Calculated properties

Q: What does MACE-MPA-0 (machine-learned potential) give for SrMg$_{2}$Ti$_{2}$O$_{7}$ [Imm2] (uniaxial strain ∥ [100]: -2%)?
A: The volume is 11.6 Å³ per atom.